{"compound": "monoclinic FeCo3B4", "space_group": "#6", "method": "DFT-PBEsol", "formation energy [eV/atom]": -0.46}
{"compound": "monoclinic InGaAl2O6", "space_group": "#15", "method": "MACE-MPA-0+D3(BJ) (machine-learned potential)", "formation energy [eV/atom]": -2.50}
{"compound": "monoclinic Sn2SiGe5C2", "space_group": "#8", "method": "DFT-PBEsol", "formation energy [eV/atom]": 0.47}
{"compound": "tetragonal YTi2Rh2", "space_group": "#139", "method": "TM", "remark": "doubtful: it includes the strain energy of another functional's geometry", "formation energy [eV/atom]": -0.56}
{"compound": "orthorhombic WMoS2Se2", "space_group": "#26", "system": "two-dimensional crystal, 1-layer slab", "method": "rev-vdW-DF2", "formation energy [eV/atom]": -0.75}
{"compound": "monoclinic PbGe3O8", "space_group": "#3", "method": "DFT-PBEsol", "formation energy [eV/atom]": -1.50}
{"compound": "trigonal Zr3Ti3FeSe2", "space_group": "#157", "method": "DFT-PBEsol", "formation energy [eV/atom]": -0.71}
{"compound": "tetragonal MoPd3", "space_group": "#139", "method": "hybrid DFT (HSE06)", "remark": "doubtful: it includes the strain energy of another functional's geometry", "formation energy [eV/atom]": -0.06}
{"compound": "triclinic Be4Sn4P6BiSb", "space_group": "#1", "method": "DFT-PBEsol", "remark": "doubtful: it relaxed to a cell whose proportions differ from the given one's by over 8%", "formation energy [eV/atom]": -0.11}
{"compound": "orthorhombic MgYAl4", "space_group": "#71", "method": "hybrid DFT (HSE06)", "remark": "doubtful: it includes the strain energy of another functional's geometry", "formation energy [eV/atom]": -0.31}
{"compound": "monoclinic TiReMoS3Se3", "space_group": "#8", "method": "DFT (LDA)", "formation energy [eV/atom]": -0.92}
{"compound": "MgHfCuZn", "space_group": "F-43m", "method": "DFT-PBEsol", "formation energy [eV/atom]": -0.15}
{"compound": "trigonal Ca2Cu3", "space_group": "#164", "method": "DFT (r2SCAN)", "formation energy [eV/atom]": -0.08}
{"compound": "tetragonal V5S4", "space_group": "#87", "method": "DFT-PBEsol", "formation energy [eV/atom]": -1.05}
{"compound": "Cr3CoTe4Br4", "space_group": "P1", "method": "r²SCAN+rVV10", "remark": "doubtful: it includes the strain energy of another functional's geometry", "formation energy [eV/atom]": -0.71}
{"compound": "monoclinic Hf2Zr3S7Se3", "space_group": "#8", "system": "two-dimensional crystal, 1-layer slab", "method": "SevenNet-0+D3(BJ) (machine-learned potential)", "formation energy [eV/atom]": -1.45}
{"compound": "monoclinic Sc6Zn6Sn2Si", "space_group": "#12", "method": "SCAN", "formation energy [eV/atom]": -0.52}
{"compound": "monoclinic Ca3Pd2As4", "space_group": "#12", "method": "r²SCAN+SOC", "formation energy [eV/atom]": -1.01}
{"compound": "rhombohedral Sc2C (discandium carbide)", "space_group": "#166", "method": "DFT (LDA)", "remark": "doubtful: it includes the strain energy of another functional's geometry", "formation energy [eV/atom]": -0.48}
{"compound": "monoclinic HfTaNiSi2", "space_group": "#12", "method": "DFT-PBEsol", "formation energy [eV/atom]": -0.82}
{"compound": "Mg3Ni2PdGa3", "space_group": "P-6", "method": "hybrid DFT (HSE06)", "remark": "doubtful: it includes the strain energy of another functional's geometry", "formation energy [eV/atom]": -0.44}
{"compound": "cubic Ga4PBi3", "space_group": "#215", "method": "DFT (LDA)", "formation energy [eV/atom]": 0.01}
{"compound": "trigonal Y3C2", "space_group": "#164", "method": "PET-MAD-S 1.6 (machine-learned potential)", "formation energy [eV/atom]": -0.45}
{"compound": "monoclinic Sr3Zn3CdIn2Ga6", "space_group": "#5", "method": "DFT (r2SCAN)", "formation energy [eV/atom]": -0.41}